At the r²SCAN+rVV10 level, RhInSb (Cmce, no. 64) shows an enthalpy of formation of -0.40 eV atom⁻¹.
According to DFT-r2SCAN, Ti4Fe2As3 (Amm2) has an enthalpy of formation of -0.76 eV atom⁻¹.
According to DFT-HSE06, MgAl2SiN4 (Pc) has an enthalpy of formation of -1.35 eV atom⁻¹.
At the r²SCAN+rVV10 level, Ag₂NiO₂ (C2/m, no. 12) shows an enthalpy of formation of -0.65 eV atom⁻¹.
At the r²SCAN+U level, ZnNiSi₂O₆ (Pbca, no. 61) shows an enthalpy of formation of -2.46 eV atom⁻¹.
According to r²SCAN+rVV10, AgBi₇Ge₈Te₂₀ (P1, no. 1) has an enthalpy of formation of -0.12 eV atom⁻¹.
At the DFT-HSE06 level, K₂Hf(BO₃)₂ (R3̄m, no. 166) shows an enthalpy of formation of -2.74 eV atom⁻¹.
At the r²SCAN+rVV10 level, chalcopyrite ZnSiSb₂ (NSP calculation) shows an enthalpy of formation of 0.00 eV atom⁻¹.